formula & space group & method & remark & top zone-centre optical mode [1/cm] \\
\hline
discandium trisulfide (Sc$_2$S$_3$) & R$\bar{3}$ & DFT-r2SCAN & without LO-TO splitting & 353 \\
PdZrF6 & R-3 & DFT-r2SCAN & without LO-TO splitting & 618 \\
strontium selenite (SrSeO$_3$) & P2$_1$/c & r2SCAN+rVV10 & without LO-TO splitting & 799 \\
Ba$_2$Cu$_2$F$_2$SeTe & P4mm & DFT-r2SCAN & has imaginary modes; without LO-TO splitting & 262 \\